Simulation summary

tetragonal Pt2Co2Ir in P4/n by DFT (r2SCAN) (remark: doubtful: two programs disagree under PBEsol) => net magnetization 1.09 Bohr magnetons per atom
tetragonal CoMnCaBaO5 in I4/mmm by vdW-DF2 => net magnetization 0.71 Bohr magnetons per atom
orthorhombic Pd3Co3Fe in Imm2 by v2-sregTM => net magnetization 1.31 Bohr magnetons per atom
orthorhombic Pt4IrCo in Cmmm by DFT-PBEsol => net magnetization 0.51 Bohr magnetons per atom